{"compound": "Nb10Ta", "space_group": "C2/m", "method": "PET-OMat-S (machine-learned potential)", "E_f [eV/atom]": 0.00}
{"compound": "VAgS2", "space_group": "R3m", "method": "DFT-LDA", "remark": "doubtful: it includes the strain energy of another functional's geometry", "E_f [eV/atom]": -0.66}
{"compound": "Ag4LaBa3", "space_group": "P4/mmm", "method": "HSE06 hybrid DFT", "remark": "doubtful: it includes the strain energy of another functional's geometry", "E_f [eV/atom]": -0.23}
{"compound": "Mg3Pb2S4Se", "space_group": "R3m", "method": "TM", "remark": "doubtful: it includes the strain energy of another functional's geometry", "E_f [eV/atom]": -0.95}
{"compound": "CrPbF6", "space_group": "I4/m", "method": "GGA-PBEsol", "E_f [eV/atom]": -2.42}
{"compound": "TlAlO2", "space_group": "Ima2", "method": "r2SCAN meta-GGA", "E_f [eV/atom]": -2.38}
{"compound": "Pt2Cr", "space_group": "Cm", "method": "r2SCAN meta-GGA", "remark": "doubtful", "E_f [eV/atom]": -0.12}
{"compound": "Sn3Pd2Hf3", "space_group": "P-62m", "method": "HSE06 hybrid DFT", "E_f [eV/atom]": -0.59}